Crystal; Functional; Activation energy (Ea) relative to the adsorbed reactant state [eV]
the reaction CH3CO* → CH2CO* + H* on Mo(110); RPBE//rev-vdW-DF2; 0.52